Computed values

When the gas-phase dissociative ionization e⁻ + (CF3CO)2O → CF3C(O)OC(O)CF2⁺ (rearranged) + F + 2 e⁻ (parent molecule: trifluoroacetic anhydride) is calculated with B2GP-PLYP-D3(BJ)//ωB97X-D3(BJ) (remark: this method's mean absolute error is over its lab check's limit), the minimum energy thermochemically required for the reaction at 0 K is 12.95 eV.
When a perovskite SrTiO3 supercell of 8 formula units with 1 Sr replaced by Ti and another 1 Sr removed (minimum-energy configuration among those sampled, fully optimized, P1 symmetry, a ≤ b ≤ c in pseudocubic notation) is calculated with GGA-PBEsol (remark: not checked against measurements; functionals give different space groups), the lattice parameter a is 3.839 Å, the lattice constant b is 3.843 Å, the lattice constant c is 3.989 Å, the Vf.u. is 58.83 Å3, the mean angle subtended at a shared anion by adjacent octahedral cations is 161.6 deg and the maximum deviation of the cell angles from 90° is 1.3 deg.
When Sb(i) in beta-Ga2O3 [No. 12] (most stable configuration on the diffusion path) is calculated with HSE (remark: a rival form or path lies close; not checked against measurements), the relaxation volume ΔV_rel of the +3 charge state, Fermi energy at the valence band edge is 21.2 Å3 and the ΔV_rel (q = +3, EF = EC) is 43.4 Å3.
We ran transition-state theory on optB88-vdW//r2SCAN+rVV10 (no better than guessing on published processes) on the initial uptake of WCl5 with no inhibitor on bare TiN(100) versus amorphous SiO2 with 4.1 OH per nm² (precursor at 10 Pa) (remark: r2SCAN+rVV10 missed its lab check on sticking probabilities; first steps on ideal surfaces, not a film's selectivity; one patch of a glass that a learned potential made; the slab has a lower form; this approach missed its lab check on selectivity; uptake on TiN(100) may be too high) and found that its log10 of the uptake rate ratio, TiN(100) versus SiO2, 250 °C is 0.1, its log10 of the uptake rate ratio, TiN(100) versus SiO2, 400 °C is 0.7 and its log10 of the uptake rate ratio, TiN(100) versus SiO2, 550 °C is 1.2.
When an O atom (bonded to 2 Al at 1.76 to 1.79 Å and 1 Ti at 2.18 Å; 2.1 Å into the amorphous Al2O3 from the electrode's outer plane) in a stack of TiN(001)/a-Al2O3/TiN(001) stack is calculated with r2SCAN ΔSCF (remark: atoms' shifts narrowly missed their lab check; one small model of the interface; the stack has a lower, rebuilt form; the oxide's binding energies are probably too high), the O 1s binding energy relative to the Fermi level, calibrated to one measured line is 531.19 eV.
When Cp adsorbed on Al/Ni-terminated NiAl(110) is calculated with optB88-vdW//rev-vdW-DF2 (remark: the same calculation in rev-vdW-DF2 missed its lab check), the ΔE_form (ref. CH4(g) and H2(g)) is 5.48 eV.
We ran scalar-relativistic PBE0 on the isolated neutral P–Cl diatomic system (spin treatment: unrestricted, state: lowest found) (remark: unlike r2SCAN's) and found that its number of unpaired electrons (nα − nβ) at r = 0.4 Å is 2, its number of unpaired electrons (nα − nβ) at r = 0.45 Å is 2, its number of unpaired electrons (nα − nβ) at r = 0.5 Å is 2, its number of unpaired electrons (nα − nβ) at r = 0.6 Å is 2 and its number of unpaired electrons (nα − nβ) at r = 0.7 Å is 2.
We ran harmonic transition-state theory on RPBE//rev-vdW-DF2 on HCOOH(ads) → CHOH(ads) + O(ads) on Mo(110) at an O precoverage of 10.7 nm⁻² (periodic surface cell of 1.12 square nanometres) (remark: the layer rearranges into a lower form than its reference; the layer has a lower arrangement that the search missed; the barrier may be far too high, as the path may not begin at the reactant's lowest pose; counts from the reactant's rearranged layer; the top may be too high, as its layer is in a higher form than the reactant's) and found that its lg(k_fwd/s⁻¹) at 200 °C is -2.3, its lg(k_fwd/s⁻¹) at 300 °C is 0.2 and its lg(k_fwd/s⁻¹) at 400 °C is 2.1.
We ran rev-vdW-DF2 on the reaction SiN(CH3)2* + H* → HN(CH3)2* + Si* on Si-terminated NbSi2(10-12) (remark: this method missed its lab check; the saddle is only one stage's, and another may be higher; DFT didn't follow the whole path) and found that its Ea relative to separately adsorbed reactants is 1.37 eV.
When a Zn atom (bonded to 4 O; 3.46 Å from the defect) at an O vacancy (charge 0; the missing O was bonded to 1 In, 1 Ga and 2 Zn; nearest metals Ga at 1.6 Å, In at 1.7 Å, Zn at 2.4 Å, Zn at 2.5 Å and Zn at 3.5 Å) in non-crystalline In–Ga–Zn oxide with [In]:[Ga]:[Zn] = 4:1:1 is calculated with HSE06 on r2SCAN geometries (remark: such values missed their lab check; a learned potential made the glass), the ⁶⁷Zn quadrupole coupling C_Q (eQV_zz/h) is -30.4 MHz.
We ran ωB97M-V//ωB97X-D3(BJ) on the gas-phase dissociation HfCl(NMe2)2 → Hf(NMe2)2 + Cl (remark: not checked against measurements) and found that its BDE at 0 K is 5.14 eV.
We ran rev-vdW-DF2//r2SCAN+rVV10 on bis(ethylcyclopentadienyl)ruthenium adsorbed on a full inhibitor layer of aniline (bound by aniline → C6H6N* + ½ H2; 1.9 per nm²), less one molecule per cell, on clean (0001) facet of Ru (1.57 nm² periodic slab model) (remark: not checked against measurements) and found that its adsorption energy of the intact molecule, negative when bound is -1.62 eV.
We ran scalar-relativistic r2SCAN on the isolated neutral Ti–Os diatomic system (lowest-energy state found, with respect to the isolated atoms) (remark: not checked against measurements) and found that its pair potential V(r) at r = 0.7 Å is 664.2 eV, its pair potential V(r) at r = 0.8 Å is 376.0 eV and its pair potential V(r) at r = 0.9 Å is 216.7 eV.
We ran r2SCAN+rVV10 on a C atom (in C10H18HfNO; bonded to H, 2 C and Hf; one of 5 alike) of the adsorbed product of the step O-Hf(C5H5)(NMe2)2* + iPrOH → O-Hf(C5H5)(NMe2)(OiPr)* + HNMe2 (earlier: HfCp(NMe2)3 binds at O-H and loses NMe2 as HNMe2) on α-cristobalite SiO2(101) with 4.9 single silanols per nm² (coverage 0.61 per nm²) (remark: the product may have lower forms) and found that its C-H bond distance is 1.08 Å, its shortest C–C bond length is 1.41 Å, its longest C–C bond is 1.42 Å, its C-Hf bond distance is 2.55 Å and its vertical offset Δz from the highest non-H atom of the pre-adsorption surface is 2.8 Å.
When polar orthorhombic Hf0.5Zr0.5O2 (space group 29) with cation-site Yb at 12.5% and compensating O vacancies on 3.12% of the O sublattice (zero external stress, one Hf14Zr14Yb4O62 SQS supercell, one domain, index 1 for the long axis and 3 for the polar axis, pointing along P relative to fluorite) is calculated with r²SCAN (remark: not checked against measurements), the elastic stiffness C11 is 330 GPa, the elastic stiffness C22 is 383 GPa, the elastic stiffness C33 is 388 GPa, the elastic stiffness C23 is 131 GPa, the elastic stiffness C13 is 109 GPa and the elastic stiffness C12 is 139 GPa.
When a free-standing (001) film of 6 cation layers cut from polar orthorhombic (Pca21) Hf0.5Zr0.5O2 (polar axis c, Hf and Zr in alternate planes, at -3% biaxial strain, with 1 × (OH⁻ added on the positive face and H⁺ added on the negative face) per 25 Å² cell) is calculated with r2SCAN+rVV10 (remark: not checked against measurements), the cation Bader charge averaged over cation layer 1 (layer 1 at the positive polar face) is 2.62 e, the cation Bader charge averaged over cation layer 2 (layer 1 at the positive polar face) is 2.66 e, the cation Bader charge averaged over cation layer 3 (layer 1 at the positive polar face) is 2.66 e, the cation Bader charge averaged over cation layer 4 (layer 1 at the positive polar face) is 2.66 e, the cation Bader charge averaged over cation layer 5 (layer 1 at the positive polar face) is 2.66 e and the cation Bader charge averaged over cation layer 6 (layer 1 at the positive polar face) is 2.62 e.